Computed values

GeCu2O4 (No. 15), S_O, 1 of 16 replaced | HSE06 hybrid DFT (remark: doubtful: it includes the strain energy of another functional's geometry) | energy of substitution: 2.8 eV
ScZrRu2 (No. 225), neutral V_Zr, 32 atoms/cell | OFR2 | DOS within ~0.4 eV of EF: 0.714 states/eV per atom
MgZn4S3Te2 (R3m), (11-20) surface, 4.0 Å film | HSE03 | electron affinity χ: 2.9 eV
Ti2CoPd (No. 123) | MACE-MPA-0 (machine-learned potential) | ΔEf: -0.5 eV per atom
In4AlP2As3 (No. 8), (010) facet, film 4.2 angstroms in thickness | HSE06 hybrid DFT | electron affinity χ: 3.4 eV
La8AgGa2 (No. 2), neutral V_Ga, 33 atoms/cell | HSE06 hybrid DFT | DOS within ~0.4 eV of EF: 0.881 states/eV per atom
CaTiIrGa (No. 216) | HSE06 hybrid DFT | polycrystalline Poisson's ratio ν (Hill average): 0.330 | longitudinal acoustic velocity (polycrystalline average): 4.846 km/s | isotropic aggregate VS: 2.439 km/s | elastic-constant Debye temperature TD: 319.9 K
FeSb4 (No. 5), Pt_Fe, 1 of 6 replaced | r2SCAN+rVV10 | energy of substitution: -1.0 eV
ZnAlPS (No. 160), (11-20) facet, film 5.7 angstroms in thickness | HISS | ionisation energy: 6.4 eV
Fe2RhAu (I4/mmm), (100) surface, 7.6 Å film | r2SCAN meta-GGA | E_vac − EF: 4.7 eV
BaAlSiH (No. 156) | HSE06 hybrid DFT | photon energy at which the absorption coefficient reaches 10 μm⁻¹: 1.825 eV | 589 nm reflectivity: 37.42 % | refractive index at 589 nm: 4.018 | imaginary part of the refractive index at 589 nm: 0.709 | refractive index at 193 nm: 1.226 | imaginary part of the refractive index at 193 nm: 2.088
TiNbMnRu (No. 99), (110) facet, film 10.7 angstroms in thickness | r2SCAN+rVV10 | DOS within ~0.2 eV of EF: 0.638 states/eV per atom